First-principles data

formula & space group & method & remark & excess enthalpy over a mechanical mixture of I41/amd TiO2 and I41/amd SnO2 [meV atom⁻¹] \\
\hline
O8SnTi3 & C222, No. 21 & LAK & doubtful: it includes the strain energy of another functional's geometry & 16.52 \\